Simulation summary

Q: What does r2SCAN+rVV10 give for a neutral In atom on Si's site in hydrogen-covered Si(001) (2×1 reconstruction, lateral strain −1.5%) (2.29 nm² cell)?
A: The Hirshfeld charge of the In atom (in the top atomic layer) is 0.18 e, the Hirshfeld charge of the In atom (in the second atomic layer) is 0.10 e, the Hirshfeld charge of the In atom (in the third atomic layer (between the dimer rows)) is 0.10 e, the Hirshfeld charge of the In atom (in the third atomic layer (under a dimer row)) is 0.10 e, the Hirshfeld charge of the In atom (in the fourth atomic layer (between the dimer rows)) is 0.10 e and the Hirshfeld charge of the In atom (in the fourth atomic layer (under a dimer row)) is 0.08 e.